Computed values

With rev-vdW-DF2, we obtain for SbAsSSe2 (space group C2/m) (remark: doubtful: the cell and its end members may not have kept one structure) an energy of mixing from Sb2SSe2 and As2SSe2 in the R-3m structure of 20.40 meV/atom.